DFT results

Within vdW-DF3-opt2, Sn4GeSi3 in P3m1 (at 3 GPa) is found to have a N(E) within ~0.2 eV of EF of 0.264 states/eV per atom.
Within optPBE-vdW, Mn2W7 in P-3m1, No. 164 is found to have a N(E) within ~0.2 eV of EF of 1.004 states/eV per atom, a spin polarization near the Fermi level of 53.36 % and a maximum local spin moment of 1.492 μ_B.
Ni2Pd2SbAs in P4mm, No. 99 was studied in HISS, where its N(E) within ~0.2 eV of EF equals 0.504 states/eV per atom.
Within r2SCAN, ScOs2 in Fd-3m, No. 227 is found to have a N(E) within ~0.2 eV of EF of 0.933 states/eV per atom, a shear modulus (VRH average) of 37.86 GPa, a Young's modulus (Voigt–Reuss–Hill average) of 108.1 GPa, an elastic stiffness c11 of 262.0 GPa, an elastic stiffness c12 of 241.8 GPa and an elastic stiffness c44 of 83.82 GPa.
Within MS-B86bl, Au2In2SnSb in R3m, No. 160 is found to have a N(E) within ~0.2 eV of EF of 0.314 states/eV per atom.
Within LDA, NbSn2Se6 in C2/m, No. 12 is found to have a N(E) within ~0.2 eV of EF of 0.260 states/eV per atom.
CoPt in Pmma, No. 51 (at p = 20 GPa) was studied in HSE06, where its N(E) within ~0.2 eV of EF equals 0.371 states/eV per atom, its spin polarization near the Fermi level equals -38.27 % and its maximum local spin moment equals 2.366 μ_B. In the lab, CoPt (CuAuI type, P4/mmm) at ambient pressure shows an ordered moment of 1.6 μB (for Co, ordered).
Within PBEsol, Al3Cu7 in Cm (on the lattice of Ni3Cu7) is found to have a N(E) within ~0.2 eV of EF of 0.289 states/eV per atom.
Within AM05, Ti4CrPt3 in P4/mmm, No. 123 is found to have a N(E) within ~0.2 eV of EF of 1.038 states/eV per atom.
Within r2SCAN, Nb2Co3Al in P4/mmm (+4.5% biaxial strain in the (110) plane) is found to have a N(E) within ~0.2 eV of EF of 0.855 states/eV per atom, a strain energy per atom of 37.91 meV/atom and a ⟨σ∥⟩ (tension positive) of 9.817 GPa.
Within r2SCAN+SOC, L12 Cu3Ag in Pm-3m is found to have a N(E) within ~0.2 eV of EF of 0.327 states/eV per atom.
Co3Pd2Fe3 in P3m1 was studied in r2SCAN, where its N(E) within ~0.2 eV of EF equals 0.895 states/eV per atom, its spin polarization near the Fermi level equals -70.53 % and its maximum local spin moment equals 2.935 μ_B.
Within PBEsol, Ti2CoPt2Si4 in P-3m1, No. 164 is found to have a N(E) within ~0.2 eV of EF of 0.562 states/eV per atom, a shear modulus (VRH average) of 51.51 GPa, a Young's modulus (Voigt–Reuss–Hill average) of 140.5 GPa, an elastic stiffness c11 of 262.7 GPa, an elastic stiffness c12 of 138.2 GPa and an elastic stiffness c13 of 125.0 GPa.
Cu2SnAs2 in I-42d, No. 122 was studied in PBEsol+D3, where its N(E) within ~0.2 eV of EF equals 0.082 states/eV per atom.
Within r2SCAN, PbHg2Te3 in P-3m1, No. 164 (at p = 1 GPa) is found to have a N(E) within ~0.2 eV of EF of 0.286 states/eV per atom.
Within OFR2, BaCaSnBiO6 in F-43m (at 12 GPa) is found to have a N(E) within ~0.2 eV of EF of 0.100 states/eV per atom.
Within r2SCAN, Sc3AlO in Pm-3m, No. 221 ((111) in-plane biaxial strain of +3%, no out-of-plane cell relaxation) is found to have a N(E) within ~0.2 eV of EF of 0.743 states/eV per atom, a strain energy per atom of 22.95 meV/atom and a ⟨σ∥⟩ (tension positive) of 6.914 GPa.
SrMgAg5 in I-4m2, No. 119 (ε_biax = -1% in the (001) plane) was studied in r2SCAN+SOC, where its N(E) within ~0.2 eV of EF equals 0.375 states/eV per atom.
Within rev-vdW-DF2, Nb2WCo4Ag in Pmmm, No. 47 is found to have a N(E) within ~0.2 eV of EF of 0.944 states/eV per atom.
Within HSE06, InBiS2 in C2/m (at 3 GPa) is found to have a N(E) within ~0.2 eV of EF of 0.108 states/eV per atom.
Ta2W3Ge in Cmmm, No. 65 was studied in PBEsol, where its N(E) within ~0.2 eV of EF equals 0.529 states/eV per atom.
γ-MoC in P-6m2, No. 187 (applied [0001]–[11-20] shear of +5.4%) was studied in PBEsol, where its N(E) within ~0.2 eV of EF equals 0.224 states/eV per atom, its ⟨vF⟩ equals 5.566 10⁵ m/s, its strain energy per atom equals 25.58 meV/atom and its shear stress σs equals 14.79 GPa.
Within r2SCAN+rVV10, CoNi2Al in P4/mmm, No. 123 (at the lattice parameters of CoNi2Ga) is found to have a N(E) within ~0.2 eV of EF of 0.556 states/eV per atom, a ⟨vF⟩ of 3.056 10⁵ m/s, a spin polarization near the Fermi level of -62.37 %, a maximum local spin moment of 1.759 μ_B and a μ_orb of the most magnetic element of 0.067 μ_B.
Within PBEsol, Pd2PtSn4 in C2/m, No. 12 is found to have a N(E) within ~0.2 eV of EF of 0.368 states/eV per atom.